DFT results

P_Ni substitutional defect at the coincidence interface of NiSi2(111) terminated by Si and TiN(111) terminated by Ti, solute substitution for Ni at a distance of 0.7 Å from the interface plane, one solute per 0.88 nm², 7:12 surface-cell coincidence, 10.9° rotation, strain on TiN -2.8% and -2.8%
functional: DFT (r2SCAN)
remark: not checked against measurements; an idealized interface, with no sites tried inside the TiN
segregation energy from substitutional solution in the NiSi2 bulk (negative when the solute is bound): -1.18 eV

amorphous In-Zn-O with In:Zn = 1:2, Zn atom (bonded to 4 O; to 5 O without the defect; 3.47 Å from the defect) at interstitial H (charge -1; as a hydroxyl; nearest metals Zn at 2.3 Å, Zn at 2.4 Å, In at 2.8 Å, Zn at 3.0 Å and In at 3.0 Å)
functional: DFT (r2SCAN)
remark: not checked against measurements; a learned potential made the glass; it may ionize in a larger cell; metals trap two of the electrons, and in HSE06 such forms are almost never as stable as charge +1; without the cell's charged background, about 0.2 eV higher per unit of positive charge; with the core hole its sign may differ
initial-state Zn 1s binding energy relative to the average for zinc in the defect-free film: -0.08 eV
initial-state Zn 1s core-level shift (CLS) from the same atom's binding energy in the pristine structure: -0.14 eV